Computed values

SnGeZrF8 in Cm was studied in SevenNet-0 (machine-learned potential) (remark: doubtful: it includes the strain energy of another functional's geometry), where its E_mix (ref. Ge2ZrF8 and Sn2ZrF8, both C2/m) equals -6.695 meV per atom.